Calculated properties

Compound & Space group & Functional & Mixing energy relative to ZnTiO$_{3}$ and MgTiO$_{3}$ in the R$\bar{3}$ structure [meV/atom] \\
\hline
MgZnTi$_{2}$O$_{6}$ & R3 & rigid-ion Morse (force field) & 0.081 \\